r2SCAN+rVV10 gives a film of Fm-3m NbN(100) on Pnma PbCl$_{2}$(100) a shortest interatomic distance across the interface of 2.48 angstrom and an interface dipole of -2.39 eV.
r2SCAN+rVV10 gives a film of Fm-3m SrTe(100) on P4$_{2}$/mmc PtS(001) a work of separation per unit area of 0.436 J/m², a shortest interatomic distance across the interface of 3.25 angstrom and an interface dipole of -1.08 eV.
r2SCAN+rVV10 with HSE06 band edges predicts that monolayer SnSb$_{2}$Te$_{4}$ stacked on monolayer GaSe has a ΔE$_{c}$ (SnSb$_{2}$Te$_{4}$ relative to GaSe) of -1.06 eV.
r2SCAN+rVV10 predicts that a film of Pnnm Pd$_{2}$B(110) on I4$_{1}$/amd ScVO$_{4}$(100) has a shortest interatomic distance across the interface of 2.18 angstrom and an interface dipole of -0.603 eV.
r2SCAN+rVV10 with HSE06 band edges predicts that a P4/nmm ZrS(001) contact to Cmcm YBO$_{3}$(100) (remark: this method failed a lab check: a barrier's change between two metals on one substrate) has a Schottky barrier height for electrons of 2.86 eV and a Schottky barrier height for holes of 4.26 eV.
r2SCAN+rVV10 with HSE06 band edges gives Ia-3 Gd2O3(110) on Pm-3m CsPbBr3(110) (remark: 4f levels left out) a ΔE$_{v}$ (Gd$_{2}$O$_{3}$ relative to CsPbBr$_{3}$) of -2.42 eV and a ΔE$_{c}$ (Gd$_{2}$O$_{3}$ relative to CsPbBr$_{3}$) of 1.95 eV.
r2SCAN+rVV10 gives a film of P6/mmm YGa$_{2}$(11-20) on Fm-3m TiN(100), fit 2 a work of separation per unit area of 1.43 J/m², a shortest interatomic distance across the interface of 2.48 angstrom and a Φ(YGa$_{2}$) − Φ(TiN) of 1.62 eV.
r2SCAN+rVV10 predicts that a film of P-6m2 GaSe(0001) on Pbam Ca$_{2}$SnO$_{4}$(010) has a work of separation per unit area of 0.394 J/m², a shortest interatomic distance across the interface of 3.06 angstrom and an interface dipole of 0.289 eV.
r2SCAN+rVV10 predicts that a film of Fm-3m Pt(100) on I4/mmm Sr$_{2}$TiO$_{4}$(001), fit 2 (remark: this method failed a lab check: work of separation) has a work of separation per unit area of 1.45 J/m².
r2SCAN+rVV10 with HSE06 band edges predicts that a Fm-3m Ag(100) contact to Cmcm Sr$_{2}$Ta$_{2}$O$_{7}$(010), fit 2 (remark: this method failed a lab check: a barrier's change between two metals on one substrate) has a Schottky barrier height for electrons of 0.129 eV and a Schottky barrier height for holes of 4.23 eV.
r2SCAN+rVV10 gives 1L-MoSSe (S side down) on a TiN(110) electrode an unrelaxed separation energy per unit area of 1.38 J/m², a monolayer–substrate separation of 2.47 angstrom, a work function Φ of the contact of 3.06 eV and a vacuum level shift on adding the 2D layer of 0.929 eV.
r2SCAN+rVV10 with HSE06 band edges gives I4mm BaSrTi2O6(100) [perovskite (110)] on Pna21 BiInO3(100) a ΔE$_{v}$ (BaSrTi$_{2}$O$_{6}$ relative to BiInO$_{3}$) of -0.329 eV and a ΔE$_{c}$ (BaSrTi$_{2}$O$_{6}$ relative to BiInO$_{3}$) of -0.862 eV.